Calculated properties

tetragonal MgZnSe2 (magnesium zinc selenide) [P-4m2]; PBEsol0 (remark: doubtful: it includes the strain energy of another functional's geometry); mixing enthalpy with respect to F-43m ZnSe and F-43m MgSe 14.33 meV/atom